Calculated properties

Within DFT (LDA), half-Heusler CoNbSb (F-43m) is found to have a density of states N(E) averaged over approximately EF ± 0.2 eV of 1.471 states/eV per atom and an average Fermi velocity of 2.181 10⁵ m/s. Within DFT-PBEsol, Zn2Ge2Bi3As (C2) (on the lattice of Zn2Sn2Bi3As) is found to have a density of states N(E) averaged over approximately EF ± 0.2 eV of 0.118 states/eV per atom. Ti2PtPd (Cmmm) was studied in DFT (LDA), where its density of states N(E) averaged over approximately EF ± 0.2 eV equals 1.035 states/eV per atom and its average Fermi velocity equals 3.934 10⁵ m/s. Within SCAN+rVV10, V3Te2 (I4/mmm) is found to have a density of states N(E) averaged over approximately EF ± 0.2 eV of 0.720 states/eV per atom. Within DFT-PBEsol, BaCa3Pd (Pm-3m) (remark: doubtful) is found to have a density of states N(E) averaged over approximately EF ± 0.2 eV of 0.868 states/eV per atom. Within hybrid DFT (HSE06), ZrTiAu (Imma) is found to have a density of states N(E) averaged over approximately EF ± 0.2 eV of 0.961 states/eV per atom. Ta5Ni2 (I4/mmm) was studied in r2SCAN+rVV10, where its density of states N(E) averaged over approximately EF ± 0.2 eV equals 0.883 states/eV per atom. YTiNb2Ge2 (P4mm) was studied in DFT (r2SCAN), where its density of states N(E) averaged over approximately EF ± 0.2 eV equals 0.773 states/eV per atom, its direction-averaged ωp equals 3.269 eV, its unscreened plasma energy in the basal plane equals 3.441 eV, its intraband plasma energy for polarisation parallel to the c axis equals 2.892 eV, its orientation-averaged ρλ product equals 16.02 10⁻¹⁶ Ω m² and its basal-plane ρλ equals 14.53 10⁻¹⁶ Ω m².